DFT results

Cu2GaInSe4 (I-4) (+2% strain along the [110] axis, no transverse cell relaxation) was studied in HSE06, where its theoretical lowest direct bandgap equals 1.013 eV.

Within r²SCAN, IrO4Pd (Cmmm) is found to have an atomic volume of 11 Å^3/atom.